Calculated properties

Within r²SCAN, CaScGe2 (P2_1/m, No. 11) is found to have a net magnetic moment μ of 0.00 Bohr magnetons per atom.

CdGa2Se2S2 (P2_1, No. 4) was studied in HSE06+D3, where its net magnetic moment μ equals 0.00 Bohr magnetons per atom.

Within r2SCAN+rVV10, Au3In2Bi (Cmcm) is found to have a net magnetic moment μ of 0.00 Bohr magnetons per atom.

Within HSE06+D3, antifluorite dipotassium hexachloropalladate is found to have a net magnetic moment μ of 0.00 Bohr magnetons per atom.

HgCd2F6 (P-3m1, No. 164) was studied in r2SCAN+rVV10, where its net magnetic moment μ equals 0.00 Bohr magnetons per atom.

Within LDA, TbCo2Ge2 (I4/mmm, No. 139) (remark: 4f moments left out) is found to have a net magnetic moment μ of 0.00 Bohr magnetons per atom.

Within r²SCAN, calcite-type scandium orthoborate is found to have a net magnetic moment μ of 0.00 Bohr magnetons per atom.

scheelite hafnium germanate was studied in r²SCAN, where its net magnetic moment μ equals 0.00 Bohr magnetons per atom.

Within GGA-PBE, LiSrPt (P6_3/mmc, No. 194) is found to have a net magnetic moment μ of 0.00 Bohr magnetons per atom.

Within r²SCAN, ReOs3B4 (P-6m2) is found to have a net magnetic moment μ of 0.00 Bohr magnetons per atom.

Within r2SCAN+rVV10, Rb3YAs2 (Ibam, No. 72) is found to have a net magnetic moment μ of 0.00 Bohr magnetons per atom.

Within r2SCAN+rVV10, UB2O6 (uranyl metaborate) (C2/c, No. 15) is found to have a net magnetic moment μ of 0.00 Bohr magnetons per atom.

Mn(OH)2·2H2O (C2/m, No. 12) was studied in r2SCAN+rVV10, where its net magnetic moment μ equals 0.27 Bohr magnetons per atom.

Within r2SCAN+rVV10, Fe5S12 (C2/m, No. 12) is found to have a net magnetic moment μ of 0.00 Bohr magnetons per atom.

GeOF2 (Cmcm, No. 63) was studied in r2SCAN+rVV10, where its net magnetic moment μ equals 0.00 Bohr magnetons per atom.

Within r²SCAN, PtIn (Pnma) is found to have a net magnetic moment μ of 0.00 Bohr magnetons per atom.

Within GGA-PBE, Sr5Al9 (R-3m, No. 166) is found to have a net magnetic moment μ of 0.00 Bohr magnetons per atom.

Within LDA, LaNiGeSi (Cmcm) is found to have a net magnetic moment μ of 0.00 Bohr magnetons per atom.

Gd5Ni2 (C2/c, No. 15) was studied in r²SCAN, where its net magnetic moment μ equals 5.61 Bohr magnetons per atom.

Within r²SCAN, NiRuGe2 (P2_1, No. 4) is found to have a net magnetic moment μ of 0.00 Bohr magnetons per atom.

Within r²SCAN, CsScO2 (R-3m) is found to have a net magnetic moment μ of 0.00 Bohr magnetons per atom.

LaAl11SiO17N2 (Cmc2_1, No. 36) was studied in r²SCAN, where its net magnetic moment μ equals 0.00 Bohr magnetons per atom.

Within r2SCAN+rVV10, Cs3As2I9 (P-3m1, No. 164) is found to have a net magnetic moment μ of 0.00 Bohr magnetons per atom.

CaDySi2 (Pmmn, No. 59) was studied in r²SCAN (remark: 4f moments left out), where its net magnetic moment μ equals 0.00 Bohr magnetons per atom.

Within r2SCAN+rVV10, YBeGe (P6_3/mmc, No. 194) is found to have a net magnetic moment μ of 0.00 Bohr magnetons per atom.

Within HSE06+D3, YSI (Pmmn, No. 59) is found to have a net magnetic moment μ of 0.00 Bohr magnetons per atom.

Th2N2Te (P-3m1, No. 164) was studied in r2SCAN+rVV10, where its net magnetic moment μ equals 0.00 Bohr magnetons per atom.

ScZnAsO (R-3m) was studied in HSE06+D3, where its net magnetic moment μ equals 0.00 Bohr magnetons per atom.

Within r2SCAN+rVV10, Cs2PdPt2S4 (Fddd) is found to have a net magnetic moment μ of 0.00 Bohr magnetons per atom.

NaZnAsO4 (sodium zinc arsenate) (P6_3, No. 173) was studied in r2SCAN+rVV10, where its net magnetic moment μ equals 0.00 Bohr magnetons per atom.

Within r²SCAN, ReRh2Pt (P4mm) (remark: the magnetic order is undecided) is found to have a net magnetic moment μ of 0.14 Bohr magnetons per atom.

K2CdBr2F2 (I4/mmm, No. 139) was studied in rev-vdW-DF2, where its net magnetic moment μ equals 0.00 Bohr magnetons per atom.